Simulation summary

Compound, System, Functional, Remark, Mean bond length of OH bound to 1 cation (at the surface) [Å], Mean Bader charge of OH bound to 1 cation (at the surface) [e], Mean bond length of OH bound to 2 cations (at the surface) [Å], Mean Bader charge of OH bound to 2 cations (at the surface) [e]
a free-standing (001) film of 10 cation layers cut from rutile (P42/mnm) GeO2, "2×2 cell, with 8 H2O taken up on each face per 78 Å² cell", r2SCAN+rVV10, not checked against measurements, 1.87, -0.64, 1.88, -0.65